Simulation summary

Formula & System & Method & Remark & C-to-closest-C separation (typ.) [Å] & Typical distance from C to its nearest Mo neighbor [Å] & Typical distance from C to its nearest Si neighbor [Å] & Mo-to-closest-Mo separation (typ.) [Å] & Typical distance from Mo to its nearest Si neighbor [Å] & Si-to-closest-Si separation (typ.) [Å] \\
\hline
amorphous Mo₃₀Si₄₅C₂₅ (a-Mo₃₀Si₄₅C₂₅) & melt-quenched & PBEsol & some light atoms bonded to each other; a learned potential made the glass & 1.87 & 2.13 & 1.92 & 2.87 & 2.48 & 2.45 \\